We ran DFT-r2SCAN on the cesium gallium fluoride Cs2GaF5 (P4/mmm, No. 123) and found that its minimum gallium–fluorine bond distance d_min is 1.87 angstrom and its minimum cesium–fluorine bond distance d_min is 3.10 angstrom.
When the Ni-Ir-Pd-Al compound Ni2IrPdAl4 (R-3m, No. 166) is calculated with DFT-r2SCAN, the minimum nickel–aluminum bond distance d_min is 2.50 angstrom, the minimum iridium–aluminum bond distance d_min is 2.55 angstrom and the minimum palladium–aluminum bond distance d_min is 2.56 angstrom.
When the calcium copper fluoride CaCu2F6 (C2/m, No. 12) is calculated with r²SCAN+U, the minimum copper–fluorine bond distance d_min is 1.88 angstrom and the minimum calcium–fluorine bond distance d_min is 2.26 angstrom.
We ran r²SCAN+rVV10 on Rb3ScCr2Se6 (C2/m) and found that its minimum chromium–selenium bond distance d_min is 2.59 angstrom, its minimum scandium–selenium bond distance d_min is 2.71 angstrom and its minimum rubidium–selenium bond distance d_min is 3.30 angstrom.
When the sodium lead chromium fluoride NaPbCrF6 (P-31c, No. 163) is calculated with r²SCAN+U, the minimum chromium–fluorine bond distance d_min is 1.92 angstrom, the minimum sodium–fluorine bond distance d_min is 2.26 angstrom and the minimum lead–fluorine bond distance d_min is 2.47 angstrom.
We ran DFT-r2SCAN on the Cu-Zn-Ga compound CuZn2Ga8 (P4/mmm, No. 123) and found that its minimum copper–gallium bond distance d_min is 2.52 angstrom, its shortest Ga–Ga bond length is 2.82 angstrom and its minimum zinc–gallium bond distance d_min is 2.83 angstrom.
We ran r²SCAN+rVV10 on C17H11Cl6NO4 (P-1, No. 2) and found that its minimum carbon–hydrogen bond distance d_min is 1.08 angstrom, its minimum carbon–oxygen bond distance d_min is 1.20 angstrom, its shortest C–C bond length is 1.34 angstrom, its minimum carbon–nitrogen bond distance d_min is 1.40 angstrom and its minimum carbon–chlorine bond distance d_min is 1.69 angstrom.
We ran r²SCAN+U+rVV10 on GeV2I6 (C2/m, No. 12) and found that its minimum vanadium–iodine bond distance d_min is 2.87 angstrom and its minimum germanium–iodine bond distance d_min is 2.98 angstrom.
We ran DFT-r2SCAN on the scandium tantalum ruthenium boride Sc2TaRu5B2 (P4/mbm, No. 127) and found that its minimum ruthenium–boron bond distance d_min is 2.21 angstrom, its minimum tantalum–ruthenium bond distance d_min is 2.64 angstrom and its minimum scandium–boron bond distance d_min is 2.73 angstrom.
When NaW7O17(PO4)2 (P1) is calculated with r²SCAN+U, the minimum phosphorus–oxygen bond distance d_min is 1.52 angstrom, the minimum tungsten–oxygen bond distance d_min is 1.78 angstrom and the minimum sodium–oxygen bond distance d_min is 2.41 angstrom.
When NiPd2Cu (Fm-3m) is calculated with DFT-r2SCAN, the minimum nickel–palladium bond distance d_min is 2.57 angstrom and the minimum palladium–copper bond distance d_min is 2.57 angstrom.
When the barium platinum antimonide BaPtSb (P63/mmc, No. 194) is calculated with r²SCAN+rVV10, the minimum platinum–antimony bond distance d_min is 2.63 angstrom and the minimum barium–antimony bond distance d_min is 3.60 angstrom.
We ran DFT-r2SCAN on the Ba-Pd-Ga-Bi compound Ba2Pd6GaBi (C2/m, No. 12) and found that its minimum palladium–gallium bond distance d_min is 2.51 angstrom, its minimum palladium–bismuth bond distance d_min is 2.71 angstrom and its minimum barium–palladium bond distance d_min is 3.26 angstrom.
We ran r²SCAN+rVV10 on Rb2YbMgSb2 (P-4m2) and found that its minimum magnesium–antimony bond distance d_min is 3.03 angstrom, its minimum ytterbium–antimony bond distance d_min is 3.03 angstrom and its minimum rubidium–antimony bond distance d_min is 3.79 angstrom.
When YbSnP2O8 (C2/c, No. 15) is calculated with DFT-r2SCAN, the minimum phosphorus–oxygen bond distance d_min is 1.51 angstrom, the minimum tin–oxygen bond distance d_min is 2.01 angstrom and the minimum ytterbium–oxygen bond distance d_min is 2.43 angstrom.
We ran DFT-r2SCAN on the Nb-Rh-Al compound NbRhAl2 (P4/mmm, No. 123) and found that its minimum rhodium–aluminum bond distance d_min is 2.56 angstrom and its minimum niobium–aluminum bond distance d_min is 2.86 angstrom.
When Ba2Mn(HPO4)2(H2PO4)2 (P21/c) is calculated with r²SCAN+U, the minimum hydrogen–oxygen bond distance d_min is 1.00 angstrom, the minimum phosphorus–oxygen bond distance d_min is 1.51 angstrom, the minimum manganese–oxygen bond distance d_min is 2.15 angstrom and the minimum barium–oxygen bond distance d_min is 2.67 angstrom.
We ran r²SCAN+rVV10 on Ba4PoSeI2 (P2/m, No. 10) and found that its minimum barium–selenium bond distance d_min is 3.27 angstrom, its minimum barium–polonium bond distance d_min is 3.44 angstrom and its minimum barium–iodine bond distance d_min is 3.48 angstrom.
We ran DFT-r2SCAN on the Sr-Pd-In compound SrPd3In3 (P63/m, No. 176) and found that its minimum palladium–indium bond distance d_min is 2.68 angstrom and its minimum strontium–palladium bond distance d_min is 3.07 angstrom.
We ran DFT-r2SCAN on SrRhIn2Al2 (Pmma) and found that its minimum rhodium–aluminum bond distance d_min is 2.38 angstrom, its minimum rhodium–indium bond distance d_min is 2.85 angstrom and its minimum strontium–aluminum bond distance d_min is 3.31 angstrom.
We ran DFT-r2SCAN on the calcium chromium sulfide CaCr2S4 (Imma, No. 74) and found that its minimum chromium–sulfur bond distance d_min is 2.41 angstrom and its minimum calcium–sulfur bond distance d_min is 2.70 angstrom.
We ran r²SCAN+rVV10 on the cesium gold hydride Cs2AuH (Cmcm, No. 63) and found that its shortest Au–Au bond length is 2.91 angstrom and its minimum cesium–hydrogen bond distance d_min is 3.05 angstrom.
We ran DFT-r2SCAN on the Ti-Pd-Cu compound Ti4PdCu (Cmmm, No. 65) and found that its minimum titanium–copper bond distance d_min is 2.73 angstrom and its minimum titanium–palladium bond distance d_min is 2.73 angstrom.
We ran DFT-r2SCAN on HfZr3S6 (C2/m) and found that its minimum hafnium–sulfur bond distance d_min is 2.53 angstrom and its minimum zirconium–sulfur bond distance d_min is 2.54 angstrom.